Calculated properties

TASK predicts that the oxygen vacancy with adjacent nitrogen substitution (2 N for 2 O) close to the interface of amorphous SiO₂ on amorphous InGaZnO₄ (model 2) (in the amorphous InGaZnO₄, 3.2 Å away from interface 1) (remark: one site in one model; a metastable level in HSE06; the glass itself may hold the carrier; the defect moves or rebonds away from this site; includes a wider rearrangement of the stack; the same calculation in HSE06 missed its lab check) has an E(+3/+2) − E_V, with E_V of amorphous InGaZnO₄ of 1.53 eV.